IrCoSi4 [R-3m], Fe substituting for Ir, 1 in 4 by PBEsol → lattice constant a 3.839 Å, lattice constant c 19.05 Å, mean distance from the doped site to its 8 nearest neighbours 2.310 Å, change in volume per atom -2.489 %
Ga2SbAs [P-4m2], neutral Ga vacancy defect (next to 2 As and 2 Sb), relative to the pure elements, supercell of 24 atoms by PET-OMat-S (machine-learned potential) → defect formation energy 2.2 eV
(100) MnVO4 surface [Pmn21], 7.2-Å-thick slab by PBE → mean distance to the nearest neighbour 1.767 Å, distance between the film's outermost nuclei 8.233 Å, shortest distance between two atoms 1.597 Å
MgS [P63mc], neutral Mg vacancy defect (site 1 of 4), Mg-rich environment, 48 atoms per supercell by PBE (remark: doubtful: it includes the strain energy of another functional's geometry) → defect formation energy 6.0 eV